| Compound | System | Functional | Remark | 0/-1 trap level above the GaN valence band edge [eV] |
|---|---|---|---|---|
| C on Ga's site with added H near the interface of Al2O3 on GaN(0001) | 1.3 Å into the GaN from interface 1, the Ga face, (0001), of GaN against Al2O3 | DFT-HSE06 | one site in one model; one charge is only metastable; this method missed its lab check | 3.87 |